Sc2Cr3Si4 (space group Pnma), no spin | DFT (r2SCAN) | formation energy from the elements: -0.49 eV atom⁻¹
NaCdBi (space group F-43m, no. 216) | PBEsol, at 300 K with vibrations | finite-temperature volume V at 300 K (DFT-PBEsol, vibrations included): 28.93 Å³ per atom
RbNaTa2O6 (space group Pmm2, no. 25) | r2SCAN, of the electrons alone, at long wavelengths | refraction index: 2.180 | Δn: 0.042
WS2 (space group R-3m) | DFT (r2SCAN) | ε_∞ (r2SCAN): 9.94 [experiment: WS2 (3R, R3m): electronic permittivity 6.8 (along c, 77 K, derived from reflectance at 0.83 um, liquid-nitrogen temperature)]
Y5Pt3 (space group P63/mcm, no. 193) | DFT (r2SCAN) | net magnetic moment μ: 0.00 μB per atom
Cs2ZnGeCl6 (space group R3m, no. 160) | GW (G0W0@r2SCAN) | calculated band gap E_g: 6.66 eV
LaRe6Ge2 (space group P4/mmm, no. 123) | DFT (r2SCAN) | formation energy from the elements: -0.19 eV atom⁻¹
CaB3C4N (space group P-6m2, no. 187) | a calculation of effective masses (r2SCAN on HSE06's structure, without spin-orbit coupling) | minimum eigenvalue of the hole effective-mass tensor: 0.34 m₀ | largest principal effective mass of holes: 3.78 m₀ | vertical energy spacing from the valence band edge to the next band below: 2.94 eV | closest approach in energy of the next band to the lowest conduction band in the vicinity of the CBM: 1.32 eV | minimum VB1–VB2 splitting over states near the VBM: 2.69 eV | mean m* of the heavier charge carrier (r²SCAN): 0.59 m₀